First-principles data

* C₄SiTaV₂ (space group P3m1, trigonal), +2% (10-10) biaxial strain, out-of-plane dimension fixed: HISS mean density of states in a window of roughly ±0.2 eV centred on EF 0.385 states/eV per atom, strain-induced change in total energy 15.01 meV per atom, avg. in-plane stress (+ = tension) 10.01 GPa
* AsGa₅N₄ (space group Imm2, orthorhombic): PBEsol mean density of states in a window of roughly ±0.2 eV centred on EF 0.087 states/eV per atom
* InMgZr₂ (space group Pmmm, orthorhombic), lattice fixed to that of Zr₂ZnIn: r2SCAN mean density of states in a window of roughly ±0.2 eV centred on EF 0.722 states/eV per atom, mean Fermi velocity ⟨vF⟩ 3.208 10⁵ m/s, polarization-averaged intraband plasma energy 3.797 eV, bulk resistivity × MFP, directional mean 14.92 10⁻¹⁶ Ω m²
* NiZr₃ (space group P4/mmm, tetragonal): rev-vdW-DF2 mean density of states in a window of roughly ±0.2 eV centred on EF 0.788 states/eV per atom, mean Fermi velocity ⟨vF⟩ 3.439 10⁵ m/s
* Ag3TiAl4 (space group P4/mmm), on the lattice of Ag3CoAl4: r2SCAN+rVV10 mean density of states in a window of roughly ±0.2 eV centred on EF 0.255 states/eV per atom
* AuGa (space group I4₁/amd, tetragonal): HSE06 mean density of states in a window of roughly ±0.2 eV centred on EF 0.372 states/eV per atom, mean Fermi velocity ⟨vF⟩ 9.172 10⁵ m/s
* CCaSnY₂ (space group P4/mmm, tetragonal): HSE06 mean density of states in a window of roughly ±0.2 eV centred on EF 0.072 states/eV per atom
* Pb₂Si₃ (space group C2/m, monoclinic): optB88-vdW mean density of states in a window of roughly ±0.2 eV centred on EF 0.087 states/eV per atom
* BeHf (space group Cmcm): v2-sregTM mean density of states in a window of roughly ±0.2 eV centred on EF 1.091 states/eV per atom, mean Fermi velocity ⟨vF⟩ 2.824 10⁵ m/s
* CrB-type BNi, +6.75% [100]/[010] shear strain: HSEsol mean density of states in a window of roughly ±0.2 eV centred on EF 0.191 states/eV per atom, mean Fermi velocity ⟨vF⟩ 6.882 10⁵ m/s, strain-induced change in total energy 17.21 meV per atom, τ_shear 10.62 GPa
* Ni₇Ru (space group Fm-3m, cubic): OFR2 mean density of states in a window of roughly ±0.2 eV centred on EF 1.588 states/eV per atom, spin polarization P close to the Fermi level -47.59 %, largest local magnetic moment (spin contribution) 0.860 μB
* AlGaN₂Y₆ (space group Fm-3m, cubic), +4.5% [110]/[001] shear strain: TM mean density of states in a window of roughly ±0.2 eV centred on EF 0.397 states/eV per atom, strain-induced change in total energy 8.887 meV per atom, τ_shear 2.989 GPa
* Au₂CaMgSi (space group I-4m2, tetragonal), lattice fixed to that of CaMgAu₂Al: PBEsol mean density of states in a window of roughly ±0.2 eV centred on EF 0.535 states/eV per atom, polarization-averaged intraband plasma energy 5.279 eV, basal-plane Drude plasma energy ħω_p 5.245 eV, free-carrier plasma energy in the c direction 5.345 eV, bulk resistivity × MFP, directional mean 11.84 10⁻¹⁶ Ω m², basal-plane ρλ 11.51 10⁻¹⁶ Ω m²
* Cu₃Rh₂ (space group R-3m, rhombohedral), lattice fixed to that of Au₂Cu₃: optB88-vdW mean density of states in a window of roughly ±0.2 eV centred on EF 1.197 states/eV per atom, spin polarization P close to the Fermi level -56.07 %, largest local magnetic moment (spin contribution) 0.841 μB
* AgAl₂NiRu (space group I4mm, tetragonal), +0.75% (001) biaxial strain: LDA (VWN) mean density of states in a window of roughly ±0.2 eV centred on EF 0.397 states/eV per atom
* ordered Ba₀.₅Ca₀.₅ (space group P6₃/mmc, hexagonal), lattice fixed to that of BaSr: r2SCAN mean density of states in a window of roughly ±0.2 eV centred on EF 1.464 states/eV per atom, mean Fermi velocity ⟨vF⟩ 2.577 10⁵ m/s, polarization-averaged intraband plasma energy 2.294 eV, basal-plane Drude plasma energy ħω_p 2.525 eV, free-carrier plasma energy in the c direction 1.742 eV, bulk resistivity × MFP, directional mean 30.51 10⁻¹⁶ Ω m²